DFT results

Task: estimate the DFT (r2SCAN) result for an In atom (bonded to 5 O; 3.43 Å from the defect) at an O vacancy (charge +2; the missing O was bonded to 2 In and 1 Ga; nearest metals In at 2.4 Å, Ga at 2.5 Å, In at 2.6 Å, Ga at 3.2 Å and In at 3.4 Å) in a-InGaZnO₄ at a low density of 5.24 g/cm³ (remark: not checked against measurements; a learned potential made the glass; without the cell's charged background, about 0.2 eV higher per unit of positive charge; with the core hole its sign may differ).
Answer: initial-state In 1s core-level binding energy shift relative to the In average in the defect-free film 0.49 eV and initial-state ΔBE(In 1s) vs. the same atom without the defect 0.21 eV

Task: estimate the DFT (r2SCAN) result for an In atom (bonded to 6 O; 3.16 Å from the defect) at interstitial H (charge -1; as H on metal; nearest metals In at 1.8 Å, In at 2.0 Å, In at 2.8 Å, In at 3.2 Å and In at 3.3 Å) in amorphous form of In₂O₃ (remark: not checked against measurements; a learned potential made the glass; usually not the lowest form at this charge; without the cell's charged background, about 0.2 eV higher per unit of positive charge; with the core hole its sign may differ).
Answer: initial-state In 1s core-level binding energy shift relative to the In average in the defect-free film -0.21 eV and initial-state ΔBE(In 1s) vs. the same atom without the defect -0.15 eV